First-principles data

the gas-phase ligand exchange Co(acac)2 + AlH(CH3)2 → CoH(acac) + Al(acac)(CH3)2, acac: acetylacetonate
functional: ωB97M-V//ωB97X-D3(BJ)
κ_Eck at 100 °C for the highest-lying TS: 1
κ_Eck at 200 °C for the highest-lying TS: 1
κ_Eck at 300 °C for the highest-lying TS: 1
κ_Eck at 400 °C for the highest-lying TS: 1

unpassivated Pd(111) surface, reaction SiH4 → SiH3* + H* (dissociative adsorption), 1.05 nm² supercell
functional: rev-vdW-DF2//r²SCAN+rVV10
remark: not checked against measurements; its electronic state is in doubt
reaction energy ΔE, separated reactants → product: -2.26 eV
E(product, best site found) − E(separated reactants): -2.34 eV

acid-base equilibrium Ba(HO2)(H2O)8⁺ = Ba(HO2)(OH)(H2O)5⁰ + 2 H2O + H⁺ in aqueous medium, ligand, in any protonation state: peroxide
functional: ωB97M-V/SMD//B3LYP-D4 with 12 explicit outer waters
remark: this method missed its lab check; the method's mean absolute error on like measurements is 1.6 log units; a species may have a lower form
pK_a at 25 °C: 16.7
standard Gibbs free energy of reaction at 25 °C: 95.6 kJ/mol

reaction SiH2Cl2* → SiH2Cl* + Cl* on Ru/Si-terminated CsCl-type RuSi(110) precovered with 14.4 Si per nm², supercell area of 0.97 nm²
functional: rev-vdW-DF2
remark: this method missed its lab check on clean surfaces' barriers; the surface itself rearranges
reverse activation energy relative to the separately adsorbed products: 1.37 eV